DFT results

freestanding (111)-oriented HfO₂ thin film 5 cation layers thick, cut from the ferroelectric orthorhombic Pca2_1 phase, polar axis along c, N-for-O substitution on the positive face and H⁺ adsorption on the negative face, 1 of each per 45 Å² cell / r2SCAN+rVV10 (remark: not checked against measurements) / absolute value of the shear surface stress τxy with x parallel to the 7.11 Å lattice vector 0.18 N/m